optB86b-vdW on r²SCAN geometries predicts that dissolved Si in TiC in Fm-3m (rich limits set by the pure elements or spontaneous vacancies, ignoring other compounds) (remark: the same calculation in r2SCAN missed its lab check) has an equilibrium activation energy of diffusion by C vacancies, from its most stable site (Ti-rich) of 2.16 eV and an equilibrium activation energy of diffusion by C vacancies, from its most stable site (C-rich) of 3.92 eV.
PBEsol on r²SCAN geometries gives Zn impurity in tantalum carbide TaC in Fm-3m (Δμi ≤ 0 and vacancy E_f ≥ 0 as the only bounds on the rich limits, no limits from other compounds) (remark: the same calculation in r2SCAN missed its lab check) an equilibrium activation energy of diffusion by C vacancies, from its most stable site (Ta-rich) of 3.78 eV and an equilibrium activation energy of diffusion by C vacancies, from its most stable site (C-rich) of 5.06 eV.